According to r2SCAN+rVV10, Mg6Zr4As5Se5 [#164] (substrate: Si(111)) has a lattice mismatch strain with Si(111) at the best simple match of 0.0 %, an ε_misfit on Si(111) (best match with symmetry retained) of 0.0 %, a lattice mismatch strain with Si(111) for the best simple match that retains symmetry of 0.0 % and a minimal coincident interface area (MCIA) with Si(111) at 2% tolerance of 13 Å².